First-principles data

## orthorhombic MgSe$_2$Zn (Pmn2$_1$, #31)
r2SCAN+rVV10 results
square root of the per-axis mean-square displacement (MSD) of Mg at 298 K: 0.121 angstrom
square root of the per-axis mean-square displacement (MSD) of Zn at 298 K: 0.119 angstrom
square root of the per-axis mean-square displacement (MSD) of Se at 298 K: 0.108 angstrom

## monoclinic Mn$_2$NbO$_7$P (Cm, #8)
r2SCAN+U results
square root of the per-axis mean-square displacement (MSD) of Mn at 298 K: 0.092 angstrom
square root of the per-axis mean-square displacement (MSD) of Nb at 298 K: 0.069 angstrom
square root of the per-axis mean-square displacement (MSD) of P at 298 K: 0.076 angstrom
square root of the per-axis mean-square displacement (MSD) of O at 298 K: 0.101 angstrom

## rock-salt chromium nitride (Fm$\bar{3}$m, #225)
DFT-r2SCAN results
square root of the per-axis mean-square displacement (MSD) of Cr at 298 K: 0.051 angstrom
square root of the per-axis mean-square displacement (MSD) of N at 298 K: 0.058 angstrom

## YAuTe2 (R3m, #160)
r2SCAN+rVV10 results
square root of the per-axis mean-square displacement (MSD) of Y at 298 K: 0.116 angstrom
square root of the per-axis mean-square displacement (MSD) of Au at 298 K: 0.142 angstrom
square root of the per-axis mean-square displacement (MSD) of Te at 298 K: 0.114 angstrom